## amorphous mixed oxide of indium, gallium and zinc in the atomic proportions 10:1:1, O atom (bonded to 2 In and 1 Ga; 2.69 Å from the defect) at an O vacancy holding two H (charge 0; as two H on metals; the missing O was bonded to 3 In; nearest metals In at 1.7 Å, In at 2.3 Å, In at 2.3 Å, In at 3.1 Å and In at 3.6 Å)
r2SCAN meta-GGA results
remark: not checked against measurements; a learned potential made the glass; with the core hole its sign may differ
initial-state oxygen 1s core-electron binding energy minus its mean value in the film without defects: -0.17 eV
defect-induced initial-state shift in the O 1s binding energy of the same atom: -0.07 eV

## surface-chlorinated monoclinic HfO₂(-111) (Cl coverage: 9.2 atoms/nm²), reaction Hf* + 4 Cl* + CH3CN(g) → Hf vacancy + HfCl4(CH3CN)(g) at a top Hf atom (originally bonded to 4 O and 3 Cl), surface area of 1.31 nm² per cell
RPBE//r²SCAN+rVV10 results
remark: not checked against measurements; includes the strain of a crowded layer; may include a rearrangement of the surface
overall ΔE per removed atom: -2.81 eV